monoclinic Hf4Co2In3Ga2 (space group P2/m, no. 10)
functional: DFT-r2SCAN
G: 62 GPa
Young's modulus E: 156 GPa

trigonal BaMgO2 (space group P3_121, no. 152)
functional: DFT-r2SCAN
remark: no self-trapped carrier was found
electron self-trapping energy: 0.00 eV
small electron polaron binding energy on a metal or metalloid site: 0.00 eV